We ran PET-MAD-S 1.6 (machine-learned potential) on ordered Cd0.25Hg0.75Te [Amm2] and found that its V/N is 38 Å^3/atom.
When ordered GeS0.2Se0.6Te0.2 [R3m] (-1% biaxial strain in the (0001) plane) is calculated with r2SCAN, the unit cell dimension a is 3.907 Å, the lattice constant c is 54.52 Å, the D_calc is 5.252 g/cm3, the mean nearest-neighbor separation is 2.628 Å, the shortest Te–neighbor distance in the first coordination shell is 2.743 Å and the maximum first-shell bond length around tellurium is 3.292 Å.
When Cs3RbAu2HCl [Pm] is calculated with MS2, the calculated electronic band gap is 2.4 eV.
We ran PBEsol+DMFT on molybdenum boride (Mo3B4) [Immm] and found that its maximum long-time d-shell magnetic moment in the paramagnetic phase is 0.090 μB, its maximum equal-time d-shell moment is 1.721 μB and its m*/m_band is 1.091.
When PtZnGa intermetallic [P-62m] is calculated with PBEsol, the density of states within about 0.2 eV of the Fermi energy is 0.252 states/eV per atom.
We ran PBEsol on Ti2Ir intermetallic [I4/mcm] (on the lattice of Zr2Ir) and found that its density of states within about 0.2 eV of the Fermi energy is 1.316 states/eV per atom.
When lithium iridium oxide (LiIrO2) [P-3m1] is calculated with SevenNet-l3i5 (machine-learned potential) (remark: doubtful: the cell is unstable against strain in DFT), the elastic constant C11 is 181.3 GPa, the elastic constant C12 is 123.1 GPa, the elastic constant C13 is 46.27 GPa, the elastic constant C33 is 256.9 GPa and the elastic constant C44 is -2.95 GPa.
When In7N3As3Sb [Imm2] (-1.6% uniaxial strain along [001]) is calculated with r2SCAN, the maximum first-shell bond length around nitrogen is 2.282 Å and the average Poisson strain is 0.596 %.